{"formula": "α-ZnP2", "xc": "a photovoltaic cell's simulation (drift-diffusion, with HSE06's gap and AMSET on r2SCAN's bands)", "laser power converter efficiency at a wavelength of 638 nm [%]": 0.00}
{"formula": "Cs6InAs3", "sg": "P21/m", "xc": "r2SCAN+rVV10", "E_f [eV per atom]": -0.6}